Calculated properties

Q: What does SCAN+rVV10 give for monoclinic AlInGa4Te3S3 (Cm, no. 8)?
A: The E_mix (ref. In2Ga4Te3S3 and Al2Ga4Te3S3, both Cm) is -15.90 meV/atom.